DFT results

We ran TASK on interstitial H near the interface of SiO2 on Si0.75Ge0.25(110) strained to Si (0.1 Å into the Si0.75Ge0.25 from interface 2, bonded to 1 O at charge +1, bonded to 1 Si at charge -1) (remark: one site in one model; its depth differs with its charge; the same calculation in HSE06 missed its lab check) and found that its E_t − E_v (+1/-1), Si0.75Ge0.25 is 0.22 eV.

We ran HSE06 on the H interstitial near the interface between HfO2/SiO2 and Si0.75Ge0.25(001) strained to Si (site in Si0.75Ge0.25, distance to interface 4 = 0.4 Å, lower (001) face next to SiO2, q = +1: bound to 2 Si, q = -1: bound to 1 Si) (remark: one site in one model; one charge is only metastable; its depth differs with its charge; this method missed its lab check) and found that its E_t − E_v (+1/-1), Si0.75Ge0.25 is -0.04 eV, its energy from the +1/-1 defect transition level up to the Si0.75Ge0.25 CBM is 0.96 eV, its (+1/-1) charge transition level above the VBM of amorphous HfO2 is 3.46 eV, its E_CBM(a-HfO2) − ε(+1/-1) is 2.09 eV, its (+1/-1) charge transition level above the VBM of amorphous SiO2 is 4.03 eV and its E_CBM(a-SiO2) − ε(+1/-1) is 3.44 eV.

When a Ge vacancy near the interface of coherently strained Si0.75Ge0.25 on a Si(001) substrate (7.6 Å into Si0.75Ge0.25 from interface no. 1, site having 2 Ge and 2 Si atoms as bonding partners) is calculated with HISS (remark: one site in one model; the same calculation in HSE06 missed its lab check), the E_t − E_v (+1/0), Si0.75Ge0.25 is 0.11 eV and the E_t − E_v (0/-1), Si0.75Ge0.25 is 0.61 eV.